compound & space group & system & theory & remark & defect formation energy [eV] \\
\hline
ordered AlSb$_{0.75}$P$_{0.25}$ & P$\bar{4}$3m, No. 215 & neutral aluminum vacancy (V$_{Al}$), 32-atom cell, from the pure elements & PET-OMat-S (machine-learned potential) & - & 2.58 \\
SrCuP & P6$_3$/mmc, No. 194 & neutral antisite copper on the phosphorus sublattice (Cu$_{P}$), 24-atom cell, from the pure elements & DFT (PBEsol) & - & 3.19 \\
La5YO9 & P3m1 & neutral La vacancy (site 3 of 5), 45-atom cell, from the pure elements & SevenNet-l3i5 (machine-learned potential) & - & 11.81 \\
RuO$_2$ & P4$_2$/mnm, No. 136 & neutral interstitial carbon (C$_{i}$), 24-atom cell, Ru-rich & PET-MAD-S 1.6 (machine-learned potential) & - & 2.85 \\
ordered MoS$_{0.5}$SeTe$_{0.5}$ & P3m1, No. 156 & neutral antisite tellurium on the sulfur sublattice (Te$_{S}$), under +1.6% of biaxial strain in the (0001) plane, 24-atom cell, from the pure elements & PBE+D3(BJ) & - & 0.86 \\
TaSiC$_2$ & R3m, No. 160 & neutral interstitial hydrogen (H$_{i}$), 28-atom cell, from the pure elements & LAK & doubtful: it includes the strain energy of another functional's geometry & 0.25 \\
KCo$_2$In$_9$ & P6/mmm, No. 191 & neutral indium vacancy (V$_{In}$) (2-fold site), 24-atom cell, from the pure elements & DFT (PBE) & - & 1.55 \\
RuCuAl$_4$ & R$\bar{3}$m, No. 166 & neutral ruthenium vacancy (V$_{Ru}$), 24-atom cell, from the pure elements & PET-OMAD-S (machine-learned potential) & - & 1.30 \\
TaWCo$_6$ & P4/mmm, No. 123 & neutral antisite tungsten on the cobalt sublattice (W$_{Co}$) (next to 8 Co and 4 W), under -3.6% of biaxial strain in the (001) plane, 32-atom cell, from the pure elements & PET-OMat-S (machine-learned potential) & - & 2.15 \\
Si5C3 & P-43m & neutral Si interstitial, 32-atom cell, C-rich & PET-OMat-S (machine-learned potential) & - & 3.05 \\
BiSbSe2Te & - & neutral Se vacancy (next to 2 Bi and 1 Sb) in a sheet, 20-atom cell, from the pure elements & PET-OMAD-S (machine-learned potential) & - & 1.31 \\
Si3Ge2Sn & P3m1 & neutral Sn vacancy, under +1% of biaxial strain in the (0001) plane (on the ordered crystal's own axes), 24-atom cell, from the pure elements & MACE-MPA-0 (machine-learned potential) & doubtful & 1.28 \\
MnS2 & Pa-3 & neutral S vacancy, 24-atom cell, Mn-rich & DFT (PBEsol) & - & 2.41 \\
ordered InTe$_{0.5}$Se$_{0.5}$ & P1, No. 1 & neutral tellurium vacancy (V$_{Te}$) (site 1 of 4), 32-atom cell, from the pure elements & r²SCAN+rVV10 & doubtful: it relaxed to a cell whose proportions differ from the given one's by over 8% & 1.99 \\
Sn2Ge5Si & R3m & neutral Ge-on-Sn antisite (next to 4 Ge), 32-atom cell, from the pure elements & DFT (PBE) & - & -0.12 \\
Pt$_3$TeSe$_5$ & Cm, No. 8 & neutral platinum vacancy (V$_{Pt}$) (next to 6 Se), 27-atom cell, from the pure elements & PBE+D3(BJ) & doubtful: the cell, or its vacuum, may be too small for this result & 2.20 \\
YSc$_2$N$_3$ & P$\bar{3}$m1, No. 164 & neutral interstitial hydrogen (H$_{i}$), 24-atom cell, from the pure elements & DFT (PBE) & doubtful: it includes the strain energy of another functional's geometry & 0.75 \\
ordered Ga$_{0.5}$Al$_{1.5}$BAs$_3$ & Cm, No. 8 & neutral boron vacancy (V$_{B}$) (site 2 of 2), 36-atom cell, from the pure elements & PBE+D4 & doubtful: it includes the strain energy of another functional's geometry & 1.33 \\
arsenopyrite (FeAsS) & - & neutral arsenic vacancy (V$_{As}$), 36-atom cell, from the pure elements & MACE-MPA-0 (machine-learned potential) & - & 2.15 \\
ordered Sn$_{0.25}$Si$_{0.75}$O$_2$ & C2, No. 5 & neutral silicon vacancy (V$_{Si}$) (site 2 of 2), 24-atom cell, from the pure elements & DFT (PBEsol) & - & 15.95 \\
ordered Ti$_2$Ga$_{0.5}$Al$_{0.5}$C & P$\bar{6}$m2, No. 187 & neutral antisite titanium on the aluminum sublattice (Ti$_{Al}$), 32-atom cell, from the pure elements & AM05 & doubtful: it includes the strain energy of another functional's geometry & 1.25 \\
NaSbO$_2$ & C2/c, No. 15 & neutral antimony vacancy (V$_{Sb}$), 32-atom cell, from the pure elements & DFT (LDA) & doubtful: it includes the strain energy of another functional's geometry & 2.70 \\
PbCdSeTe & R3m & neutral Se-on-Te antisite, under +3% of biaxial strain in the (0001) plane (on the ordered crystal's own axes), 28-atom cell, from the pure elements & DFT (PBEsol) & - & -0.30 \\
stishovite (SiO2) & P42/mnm & neutral O interstitial, 24-atom cell, Si-rich & DFT (PBE) & doubtful: it includes the strain energy of another functional's geometry & 9.75 \\